Simulation summary

At the r2SCAN+U level, Br5LiPu (C2/c) shows a mean atoms-in-molecules (AIM) basin volume for Li of 4.0 Å^3, a mean atoms-in-molecules (AIM) basin volume for Pu of 19.5 Å^3 and a mean atoms-in-molecules (AIM) basin volume for Br of 42.6 Å^3.
At the DFT (r2SCAN) level, zinc(II) sulfate (F-43m) shows a mean atoms-in-molecules (AIM) basin volume for Zn of 10.8 Å^3, a mean atoms-in-molecules (AIM) basin volume for S of 3.3 Å^3 and a mean atoms-in-molecules (AIM) basin volume for O of 17.4 Å^3.
At the DFT (r2SCAN) level, Mg2Au2Al (P4/mbm) shows a mean atoms-in-molecules (AIM) basin volume for Mg of 6.1 Å^3, a mean atoms-in-molecules (AIM) basin volume for Au of 33.6 Å^3 and a mean atoms-in-molecules (AIM) basin volume for Al of 13.3 Å^3.
According to DFT (r2SCAN), CaF6Ir (C2/m) has a mean atoms-in-molecules (AIM) basin volume for Ca of 12.1 Å^3, a mean atoms-in-molecules (AIM) basin volume for Ir of 12.3 Å^3 and a mean atoms-in-molecules (AIM) basin volume for F of 16.3 Å^3.